Calculations on HfAuZn4 (space group #65) with r2SCAN yield an atomic volume of 15.8 Å³/atom.
Calculations on a neutral vacant Al site (site 3 of 3) in Sc3InAl3N7 (space group #8) (pure-element reservoirs, 42-atom supercell) with OFR2 (remark: doubtful: it includes the strain energy of another functional's geometry) yield a defect formation enthalpy ΔH_f of 7.39 eV.
Calculations on the (100) face of CoNbGe2 (space group #129) (9.2 Å slab) with r2SCAN yield a D(E) averaged from about 0.2 eV below to about 0.2 eV above E_F of 0.557 states/eV per atom.
With r2SCAN+rVV10, we obtain for neutral Sb on the Te site (next to 3 Sb and 3 Sn) in SnSbTe3 (space group #2) (30-site supercell) a D(E) averaged from about 0.4 eV below to about 0.4 eV above E_F of 0.421 states/eV per atom.
With r2SCAN, we obtain for a neutral vacant Ba site (site 2 of 2) in Ba3Zn4Ge2 (space group #12) (27-site supercell) an average nearest-neighbor outward relaxation at the defect site of 0.058 Å and a largest atomic shift in the host crystal of 0.179 Å.
With r2SCAN, we obtain for the (010) face of AgMnO2 (space group #12) (8.6 Å slab) (remark: not the ground state) a net magnetization of 1.00 μB per atom.
With rev-vdW-DF2, we obtain for substitutional Hg on the Ga site in Mg3Ga (space group #59) (on 1 of 8 sublattice sites) (remark: doubtful: it includes the strain energy of another functional's geometry) a substitution energy E_sub of -0.34 eV.
Calculations on the (101) face of MoCuAl4 (space group #123) (13.5 Å slab) with PBEsol (remark: doubtful: the cells may differ in a second way, such as a distortion that only some of them made, so their differences needn't come from the stated change) yield a surface formation energy of 0.97 J/m².
With r2SCAN, we obtain for the (110) face of TaPdZn2 (space group #123) (10.1 Å slab) a D(E) averaged from about 0.2 eV below to about 0.2 eV above E_F of 0.569 states/eV per atom.
With SevenNet-l3i5 (machine-learned potential), we obtain for substitutional P on the O site (site 6 of 6) in Ca2LaNbO6 (space group #7) (on 1 of 24 sublattice sites) a substitution energy E_sub of 5.83 eV.
With r2SCAN, we obtain for neutral Cu on the Nb site in NbRu2Cu (space group #123) (pure-element reservoirs, 32-atom supercell) a defect formation enthalpy ΔH_f of 2.39 eV.
With MACE-MPA-0 (machine-learned potential), we obtain for Ta2MoMn (space group P4/mmm) an atomic volume of 15.8 Å³/atom.
Calculations on the (010) face of iron diantimonide (space group #58) (12.9 Å slab) with PBEsol (remark: doubtful) yield a nearest-neighbor distance averaged over all atoms of 2.524 Å, a separation of the film's two opposite outermost atomic planes of 11.71 Å and a shortest interatomic distance of 2.509 Å.
With Stillinger-Weber (force field), we obtain for the (010) face of Cd3Zn2S3Te2 (space group #8) (8.3 Å slab) a surface formation energy of 0.79 J/m².
Calculations on the (100) face of NbWMo3 (space group #107) (7.9 Å slab) with r2SCAN yield a work function φ of 3.95 eV.
With PET-OMat-S (machine-learned potential), we obtain for Zr2CrTiMn2 (space group Cmcm) a K_0 of 128 GPa.